{"formula": "a-InGaZnO4", "case": "Ga atom (neighbours O at 1.82, 1.84, 1.84 and 1.90 Å; nearest metal In at 3.01 Å; 2.5 Å from the defect) at interstitial H (charge +1; as a hydroxyl; nearest metals Ga at 2.5 Å, Zn at 2.5 Å, Zn at 2.7 Å, Ga at 2.8 Å and Ga at 3.0 Å)", "xc": "LAK ΔSCF on r2SCAN geometries", "remark": "not checked against measurements; a learned potential made the glass; includes a lasting rearrangement of the glass; without the cell's charged background, about 0.2 eV higher per unit of positive charge", "ΔBE(Ga 2p) relative to the Ga mean in the defect-free film [eV]": 0.22}